Calculations on an atomically thin sheet of boron nitride with RPBE yield an E<sub>vac</sub> − E<sub>CBM</sub> of 1.1 eV.